First-principles data

Crystal, Space group, System, Method, Remark, Result
SrIn2N2, "P63/mmc, #194", -, HSE06 + SOC, -, Seebeck coefficient S_c of the undoped material at 900 K -152 μV/K
a-AlO1.09N0.27/1L-WSe2 stack, -, -, r²SCAN, a learned potential made the glass; this method failed its lab check, ρ (insulator) 2.942 g cm⁻³; ε_inf (insulator) 2.980
HfN0.5C0.5, Fm-3m, random alloy, r²SCAN, -, alloy formation energy relative to the end members -74.0 meV/atom
I-43d Bi4Si3O12(110) on Fm-3m PbSe(110), -, -, r2SCAN+rVV10 with HSE06 band edges, this method missed its lab check, CBO (Bi4Si3O12 relative to PbSe) 1.95 eV
AuIrF6, "P-1, #2", recoil-free γ-ray resonance absorption by iridium-193, r2SCAN+rVV10, -, Ir quadrupole splitting -4.71 mm/s; main component V_zz of the EFG tensor at Ir -27.9 ×10²¹ V/m²; electric field gradient asymmetry η at the iridium nucleus 0.77
interface between Sc(0001) and Si2N2O(110), -, -, r2SCAN+rVV10, this method failed its lab check, Young contact angle θ_Y 0 degrees
Bi2ZnCoO6, R3, -, r2SCAN+U, -, square root of the per-axis mean-square displacement (MSD) of Bi at 0 K 0.031 Å; square root of the per-axis mean-square displacement (MSD) of Zn at 0 K 0.042 Å; square root of the per-axis mean-square displacement (MSD) of Co at 0 K 0.034 Å; square root of the per-axis mean-square displacement (MSD) of O at 0 K 0.057 Å
As2TeSe2, "C2/m, #12", "Te_Se defect, site 4i at 0.14 0 0.97, in the growth that favours it most", r2SCAN+rVV10 with HSE06 band edges, -, formation energy ΔE_f with the Fermi level at the center of the bandgap -0.01 eV
scheelite-type DyNbO4, -, "vanadium at the niobium position, in the growth that favours it most", r2SCAN with HSE06 band edges, further charges may be stable, formation energy at the VBM for charge state 0 0.30 eV; formation energy at the VBM for charge state -1 4.22 eV; formation energy at the VBM for charge state -2 8.42 eV
NaNO3(0001) [R-3c] deposited on ZnSiO3(100) [C2/c], -, -, r2SCAN+rVV10 with HSE06 band edges, -, VBO (NaNO3 relative to ZnSiO3) -0.55 eV; CBO (NaNO3 relative to ZnSiO3) -0.97 eV
Y2Co3Ge, "P63/mmc, #194", -, r2SCAN + SOC, -, orbital magnetic moment of yttrium with spins along the a axis -0.016 Bohr magnetons
ZrTi5, "P-62m, #189", -, r²SCAN, -, number of electrons outside the atoms per formula unit 0.28
galena (PbS), -, "Gd_Pb defect, in the growth that favours it most", r2SCAN+rVV10 with HSE06 band edges, further charges may be stable, formation energy ΔE_f with the Fermi level at the center of the bandgap -0.14 eV
HfSiO4, "I41/amd, #141", La_Hf-Al_Si, r²SCAN, the host may rearrange around Al_Si–La_Hf(+1); Al_Si–La_Hf can rearrange into a lower defect, donor level (0/1+) above E_v -0.15 eV
Hf2AuC, "Cmcm, #63", -, r²SCAN, -, main component V_zz of the EFG tensor at Au 25.1 ×10²¹ V/m²; electric field gradient asymmetry η at the gold nucleus 0.13; absolute value of eQV_zz/h at the gold nucleus 331 MHz; highest-frequency Au NQR line 166 MHz
RuIrSb6, C2/m, 193Ir Mössbauer spectrum, r2SCAN+rVV10, -, Ir quadrupole splitting 1.02 mm/s; main component V_zz of the EFG tensor at Ir 6.58 ×10²¹ V/m²; electric field gradient asymmetry η at the iridium nucleus 0.19